Simulation summary

Formula, Symmetry, System, Method, Result
TaW2Mo, P4/mmm, -, DFT-r2SCAN, electronic density of states near the Fermi level (within about 0.4 eV) 0.407 states/eV per atom
CuGaZr, "Imm2, no. 44", "neutral Ga monovacancy, calculated in a cell of 24 atoms", rev-vdW-DF2, electronic density of states near the Fermi level (within about 0.4 eV) 0.737 states/eV per atom
AuIr2Zn4, "Cmmm, no. 65", -, HSE12, electronic density of states near the Fermi level (within about 0.4 eV) 0.204 states/eV per atom
MgLaAu2Zn2, C2/m, -, r²SCAN+SOC, electronic density of states near the Fermi level (within about 0.4 eV) 0.545 states/eV per atom
La3IrPt, C2/m, "Cu substituting for Pt, 1 in 6", BEEF-vdW, electronic density of states near the Fermi level (within about 0.4 eV) 0.835 states/eV per atom
Mo2S8WZr, "P3m1, no. 156", -, mBEEF, electronic density of states near the Fermi level (within about 0.4 eV) 0.132 states/eV per atom
La2MnRh3Sb4, C222, "Ag substituting for Rh (5-fold site), 1 in 9", BLYP, electronic density of states near the Fermi level (within about 0.4 eV) 0.561 states/eV per atom; spin polarisation of the electronic states near the Fermi level -5.41 %; total spin magnetic moment of the cell 11.06 μB; largest on-site spin moment 3.716 μB
C2Hf3N2Zr, "R3m, no. 160", "O dopant on a C site (next to 3 Hf and 3 Zr), on 1 of 8 sublattice sites", DFT-r2SCAN, electronic density of states near the Fermi level (within about 0.4 eV) 0.245 states/eV per atom
Co4FeHf, "F-43m, no. 216", "neutral H at an interstitial site, calculated in a cell of 24 atoms", DFT-PBEsol, electronic density of states near the Fermi level (within about 0.4 eV) 1.187 states/eV per atom; spin polarisation of the electronic states near the Fermi level -58.65 %; total spin magnetic moment of the cell 28.9 μB; largest on-site spin moment 2.761 μB
Ag5Au, "P-62m, no. 189", -, r²SCAN+SOC, electronic density of states near the Fermi level (within about 0.4 eV) 0.269 states/eV per atom
IrSb, P63/mmc, "Ru substituting for Ir, 1 in 24", DFT-PBEsol, electronic density of states near the Fermi level (within about 0.4 eV) 0.496 states/eV per atom
CuInPd2Sc4, "R-3m, no. 166", "neutral Sc antisite on the Cu site, calculated in a cell of 32 atoms", DFT-HSE06, electronic density of states near the Fermi level (within about 0.4 eV) 0.527 states/eV per atom
Ti2MoPd, Fm-3m, "neutral Pd vacancy, 32-atom cell", DFT-HSE06, electronic density of states near the Fermi level (within about 0.4 eV) 0.433 states/eV per atom
MgLaAgSi2, I-4m2, -, HSEsol, electronic density of states near the Fermi level (within about 0.4 eV) 0.326 states/eV per atom
CdGe2Re3, "P6/mmm, no. 191", -, r²SCAN+rVV10, electronic density of states near the Fermi level (within about 0.4 eV) 0.575 states/eV per atom
BiPd14Zr, "P4/mmm, no. 123", "neutral Bi antisite on the Pd site (site 2 of 5), calculated in a cell of 32 atoms", DFT-r2SCAN, electronic density of states near the Fermi level (within about 0.4 eV) 0.746 states/eV per atom